Computed values

rhombohedral Sb$_2$TeSe$_2$ (R3m) / r2SCAN+rVV10 / magnetic moment: 0.00 μB per atom